compound; space group; system; theory; remark; result
C1 Hf2 N5 Nb4; P3m1; neutral N on the C site (N_C), vs. pure elements, 48 atoms/cell; DFT-HSE06; doubtful: it includes the strain energy of another functional's geometry; formation energy -1.55 eV
SnSi5C4Ge2; Pmm2; neutral C vacancy (site 1 of 4), 48-atom cell; DFT-r2SCAN; -; density of states within about 0.4 eV of the Fermi level 0.084 states/eV per atom
(100)-oriented Ba1 Ge1 Ni1 surface; Pnma; film 5.9 angstroms in thickness; DFT-r2SCAN; -; surface energy 0.62 J/m2
Cu2SnCl6; R3; O substituting for Cl (site 2 of 2), 1 in 24; DD-r2SCANH; doubtful; "calculated widest gap near the Fermi level 2.300 eV; calculated gap between filled and empty levels 2.300 eV"
(010)-oriented Ga1 In1 S2 Se1 surface; Cm; film 3.8 angstroms in thickness; DFT-PBEsol; -; electron affinity 3.89 eV
B2 Mo2 Ta1; P4/mbm; -; DFT (LDA); -; density of states within about 0.2 eV of the Fermi level 0.487 states/eV per atom
Fe3Ge; Pm-3m; Re substituting for Ge, 1 in 8; PET-OMat-S (machine-learned potential); -; substitution energy 1.06 eV
Al1 In1 Sr1 Te4; P4/nbm; -; DFT-PBEsol; -; elastic Debye temperature 172.6 K
(101)-oriented L10 VRh surface; -; film 10.8 angstroms in thickness; DFT-HSE06; doubtful: the cells may differ in a second way, such as a distortion that only some of them made, so their differences needn't come from the stated change; work function 4.56 eV
(110)-oriented Co4 In5 Ni1 surface; P4/mmm; film 6.5 angstroms in thickness; DFT-PBEsol; -; "mean distance to the nearest neighbour 2.616 Å; distance between the film's outermost nuclei 4.721 Å; shortest distance between two atoms 2.553 Å"
N1 Ta1 Ti3; Pm-3m; neutral Ti vacancy (V_Ti), 40 atoms/cell; DFT-r2SCAN; -; density of states within about 0.4 eV of the Fermi level 0.708 states/eV per atom
Au6 In1 Sb1; Pmm2; -; DFT-PBEsol; -; volume 18.4 Å³/atom